| Formula | Case | Theory | Remark | Energy of the final state relative to the initial state [eV] |
|---|---|---|---|---|
| O vacancy near the interface of nitrided SiO2 on Si(001) | 0.2 Å into the amorphous SiO2 from interface 1, total charge 0, reaction: Si-Si + H2 → Si-H + H-Si | HISS | one path at one site in one model; an end point may not be fully relaxed; the path dips below its start; not checked against measurements | -0.46 |
| As dangling bond (backed by two Ga and one As) near the interface of Al2O3 on As-terminated GaAs(001) | 1.6 Å into the GaAs from interface 2, the lower As-terminated (001) face of GaAs against Al2O3, total charge 0, reaction: As-H → bare As + H in a nearby bond | RPBE | one path at one site in one model; the bonds that change differ from those named; not checked against measurements | -0.40 |